First-principles data

formula, space group, case, functional, result
Rh3Zn2Sb, #164, under uniaxial strain of +3% in the [11-20] direction, PET-OMat-S (machine-learned potential), "energy relative to the unstrained cell 5.909 meV/atom; uniaxial stress, positive in tension 4.404 GPa"
GeInSbSe, #156, -, SevenNet-l3i5+D3(BJ) (machine-learned potential), elastic constant C11 38.17 GPa; elastic constant C12 40.33 GPa; elastic constant C13 17.98 GPa; elastic constant C33 32.89 GPa; elastic constant C44 -15.29 GPa